Computed values

Within r2SCAN, the (010) surface of NbVO5 (Cm) (9.2 Å film) is found to have an electron affinity of 4.93 eV.